In experiments on FeGaO3 (Pna21), the band gap is 2.7 eV (approximate value, photocatalyst powder).
Task: estimate the HSE06 hybrid DFT result for gallium ferrite (No. 148).
Answer: calculated bandgap energy 3.4 eV